Crystal; Space group; Theory; Remark; Magnetic moment per atom [Bohr magnetons per atom]
TaCs3S4; I-43m, No. 217; PBE; -; 0.00
GaFeZnSe4; I-4, No. 82; r²SCAN; -; 0.00
Bi3Ba2; Pmmm, No. 47; PBE; -; 0.00
Na5Co2F12; R3; r2SCAN+U; the magnetic order is undecided; 0.16
SnAgSc; Ima2, No. 46; r²SCAN; -; 0.00
AgSr2O3; Immm, No. 71; r²SCAN; -; 0.00
Al2CaO4; P-1, No. 2; r²SCAN; -; 0.00
Cs2NaAlSb2; Ibam; r²SCAN; -; 0.00
PdFeF6; P4/mmm, No. 123; r2SCAN+U; -; 0.00
FeCoLi2O4; I-4m2, No. 119; r²SCAN; -; 0.00
Mn3C; Pnma, No. 62; r²SCAN; the magnetic order is undecided; 0.67
HfCdF6; Fm-3m, No. 225; r²SCAN; -; 0.00